When the reaction [C5H13O2Si]* + Ru(tmm)(CO)3 → [C5H13O2Si]Ru(tmm)(CO)2* + CO (Ru(tmm)(CO)3 = tricarbonyl(trimethylenemethane)ruthenium) at a full inhibitor layer of trimethoxy(propyl)silane (bound by Si(nPr)(OMe)3 + H* → SiC5H13O2* + CH4O; 2.8 per nm²) on amorphous SiO₂ with 4.1 OH per 100 Å² of surface (1.45 nm² cell) is calculated with r2SCAN+rVV10 (remark: not checked against measurements; an unconfirmed saddle; one patch of a glass that a learned potential made; the slab has a lower form), the transition-state energy relative to the separated reactants is 1.28 eV and the activation barrier relative to the adsorbed state is 1.73 eV. We ran rev-vdW-DF2//r2SCAN+rVV10 on the reaction RuCp2 → C10H9Ru* + H* (by C-H scission, with the H going to the surface's N; RuCp2 = bis(cyclopentadienyl)ruthenium) at a full inhibitor layer of acetic acid (bound by AcOH → C2H3O2* + ½ H2; 5.6 per nm²), less one molecule per cell, on bare TiN(100) (1.78 nm² cell) (remark: not checked against measurements) and found that its transition-state energy relative to the separated reactants is 0.97 eV, its activation barrier relative to the adsorbed state is 1.89 eV, its inhibitor-induced shift in transition-state energy (inhibited minus uninhibited surface, each at its best site) is 0.55 eV and its reaction energy to the adsorbed products, relative to the separated reactants is 0.81 eV. We ran r2SCAN+rVV10 on the reaction Ru(tmm)(CO)3 → Ru(tmm)(CO)3* (between the inhibitors; Ru(tmm)(CO)3 = tricarbonyl(trimethylenemethane)ruthenium) at a full inhibitor layer of butanal (bound by butanal → C4H7O* + ½ H2; 4.0 per nm²), less one molecule per cell, on bare W(110) (1.48 nm² cell) (remark: not checked against measurements; the inhibitors move aside, over an unknown barrier; the top may be a constrained point on the way into the layer) and found that its transition-state energy relative to the separated reactants is 0.03 eV and its activation barrier relative to the adsorbed state is 0.94 eV. We ran rev-vdW-DF2 on r2SCAN+rVV10 geometries on the reaction Si-CH3 + HCl → Si-Cl + CH4 of one molecule with one Si-CH3 bond in porous methylated silica glass (SiCOH) containing two CH3 groups per three Si (modeled by Si₂₇C₁₈O₄₅H₅₄) (mean over 3 typical bonds) (remark: barely checked against measurements; the glass is a bond-switching model; probably about 0.2 eV too low, to judge by coupled cluster on molecules) and found that its transition state energy E_TS (referenced to the free gas and pristine glass) is 1.65 eV and its barrier height from the molecule's lowest-energy configuration adjacent to the bond is 2.00 eV. When the reaction CoCp(CO)2 → C7H4CoO2* + H* (by C-H scission; CoCp(CO)2 = dicarbonyl(cyclopentadienyl)cobalt) at a full inhibitor layer of bis(dimethylamino)dimethylsilane (bound by SiMe2(NMe2)2 → SiC6H17N2* + ½ H2; 1.9 per nm²) on bare Ru(0001) surface (1.57 nm² cell) is calculated with rev-vdW-DF2//r2SCAN+rVV10 (remark: not checked against measurements; an unconfirmed saddle; the inhibitors move aside, over an unknown barrier), the transition-state energy relative to the separated reactants is 0.86 eV, the activation barrier relative to the adsorbed state is 1.31 eV and the inhibitor-induced shift in transition-state energy (inhibited minus uninhibited surface, each at its best site) is 3.58 eV. We ran HSE06-D3(BJ)//r2SCAN+rVV10 on the reaction C4H9S* + H2 → BuSH + H* at a full inhibitor layer of butanethiol (bound by BuSH + OH* → C4H9S* + H2O; 5.6 per nm²) on Cu₂O(100) with bridging OH at an areal density of 5.6/nm², standing in for copper's native oxide (1.43 nm² cell) (remark: r2SCAN+rVV10 missed its lab check on layers' densities and losses; a higher saddle may lie on the way) and found that its transition-state energy relative to the separated reactants is 1.84 eV and its largest local barrier along the path, from an on-path minimum is 1.39 eV. When the reaction Hf(OiPr)4 → C12H27HfO4* + H* (by C-H scission; Hf(OiPr)4 = tetraisopropoxohafnium) at a full inhibitor layer of aniline (bound by aniline → C6H6N* + ½ H2; 5.4 per nm²) on bare Cu(111) surface (1.48 nm² cell) is calculated with r2SCAN+rVV10 (remark: not checked against measurements; a higher saddle may lie on the way; a surface atom is drawn up, over an unknown barrier; an unconfirmed saddle; the inhibitors move aside, over an unknown barrier), the transition-state energy relative to the separated reactants is 1.96 eV, the activation barrier relative to the adsorbed state is 2.77 eV and the inhibitor-induced shift in transition-state energy (inhibited minus uninhibited surface, each at its best site) is 2.98 eV. When the reaction O-[C3H9Si]* + Ru(EtCp)2 → O-Ru(EtCp)* + [C3H9Si]EtCp (Ru(EtCp)2 = bis(ethylcyclopentadienyl)ruthenium) at a full inhibitor layer of (dimethylamino)trimethylsilane (bound by SiMe3(NMe2) + H* → SiC3H9* + C2H7N; 3.4 per nm²), less one molecule per cell, on amorphous TiO₂ with 4.1 OH per 100 Å² of surface (1.46 nm² cell) is calculated with HSE06-D3(BJ)//r2SCAN+rVV10 (remark: not checked against measurements; one patch of a glass that a learned potential made), the transition-state energy relative to the separated reactants is 3.35 eV, the activation barrier relative to the adsorbed state is 4.39 eV, the reaction energy to the adsorbed products, relative to the separated reactants is 2.46 eV and the energy of the separated products relative to the separated reactants is 2.85 eV. When the reaction SiH2(g) + H* → SiH3* (insertion in a surface bond) at a surface Si atom at a step's edge on vicinal 4H-SiC(000-1) surface with bilayer steps and H termination (2.62 nm² cell) is calculated with RPBE//r2SCAN+rVV10 (remark: not checked against measurements; a structure isn't fully relaxed), the transition-state energy relative to the separated reactants is -0.40 eV. When the reaction [C5H7O2]* + MoOF4 → F* + [C5H7O2]MoOF3 at a full inhibitor layer of acetylacetone (enol) (bound by Hacac + NH2* → C5H7O2* + NH3; 3.4 per nm²), less one molecule per cell, on amorphous Si₃N₄ with 4.3×10¹⁴ cm⁻² NH₂ and 4.3×10¹⁴ cm⁻² NH (1.16 nm² cell) is calculated with optB88-vdW//r2SCAN+rVV10 (remark: not checked against measurements; an unconfirmed saddle; its edge-sharing tetrahedra may be unusually reactive; one patch of a glass that a learned potential made; the slab has a lower form), the transition-state energy relative to the separated reactants is 1.04 eV and the activation barrier relative to the adsorbed state is 2.31 eV. We ran optB88-vdW//r2SCAN+rVV10 on the reaction MoO2Br2 → MoO2Br* + Br* at a full inhibitor layer of acetic acid (bound by AcOH → C2H3O* + O* + ½ H2; 3.9 per nm²) on bare Mo(110) (1.54 nm² cell) (remark: not checked against measurements; an unconfirmed saddle) and found that its transition-state energy relative to the separated reactants is -1.81 eV and its activation barrier relative to the adsorbed state is 0.11 eV. We ran PBE0-D3(BJ) on r2SCAN+rVV10 geometries on the reaction Sr-O + H2O → Sr-OH + H-O of one molecule with one Sr-O bond in amorphous phase of SrTiO₃ (at one 2.76 Å bond picked for a low transition state, with the attacked Sr bonded to 7 O, and the leaving O to 2 Ti and 2 Sr at angles of 93°, 95° and 135° to the bond) (remark: barely checked against measurements; a learned potential made the glass; other bonds change too; probably about 0.2 eV too low, to judge by coupled cluster on molecules; the search is unsure in glasses with a metal; the attacked bond doesn't fully break) and found that its transition state energy E_TS (referenced to the free gas and pristine glass) is -0.60 eV and its barrier height from the molecule's lowest-energy configuration adjacent to the bond is 0.25 eV.